Computed values

triclinic As3SeS2Cl3 in P1 (P1 order with 33% unlike pairs) was studied in HISS (remark: doubtful: it includes the strain energy of another functional's geometry), where its energy relative to the ordered R3 structure equals 31.98 meV/atom.
Within vdW-DF2, rhombohedral Ge2AlTaO6 in R-3 (R-3 order with 100% unlike pairs) (remark: doubtful: it includes the strain energy of another functional's geometry) is found to have an energy relative to the ordered R3 structure of 0.069 meV/atom.